Calculated properties

Within rev-vdW-DF2, Nb in place of one Ir atom 2.2 Å below the Ir(111) surface (remark: this method missed its lab check on pure metals) is found to have a ΔE_sub (Nb from Nb(s), Ir to Ir(s)) of -2.68 eV and an energy change on moving the impurity to this site from an equivalent site 4.4 Å below the surface of -0.61 eV.
Br in place of one Mo atom 5.2 Å below the Mo(111) surface was studied in BEEF-vdW on rescaled rev-vdW-DF2 geometries (remark: the same calculation in rev-vdW-DF2 missed its lab check on pure metals), where its ΔE for host + HBr(g) → host with Br replacing one Mo + ½ H₂(g) + Mo(s) equals 4.17 eV.
Within RPBE on rescaled rev-vdW-DF2 geometries, one indium atom incorporated on the scandium sublattice of Al₃Sc at 2.6 Å below the Al/Sc-terminated (111) face (In moves off-site on relaxation) (remark: the same calculation in rev-vdW-DF2 missed its lab check on pure metals) is found to have a formation energy of substitutional In at the Sc site relative to InH₃(g) − 3/2 H₂(g) and Sc(s) of 0.93 eV and an energy change on moving the impurity to this site from an equivalent site 4.9 Å below the surface of -0.67 eV.
Within rev-vdW-DF2, Ta substituting for one Si atom at a depth of 4.5 Å in Si-terminated CoSi₂(111) (remark: this method missed its lab check on pure metals; the thin clean slab is slightly more stable with its upper planes slid) is found to have a ΔE_sub (Ta from Ta(s), Si to Si(s)) of 0.53 eV and an energy change on moving the impurity to this site from an equivalent site 6.1 Å below the surface of 0.02 eV.